rhombohedral KBiSTe(11-20) in R3m, 8.6 Å thick film by HSE06 hybrid DFT → surface energy 0.22 J/m2
tetragonal Sr6Sb3O2(101) in I4/mmm, 9.7 Å thick film by AM05 (remark: doubtful: it includes the strain energy of another functional's geometry) → surface energy 0.57 J/m2
tetragonal NdRu2Ge2(100) in I4/mmm, 4.2 Å thick film by vdW-DF2 (remark: doubtful: it includes the strain energy of another functional's geometry) → surface energy 1.34 J/m2
tetragonal Ca2Mg5Y(100) in I4/mmm, 5.3 Å thick film by PET-OMAD-S (machine-learned potential) → surface energy 0.64 J/m2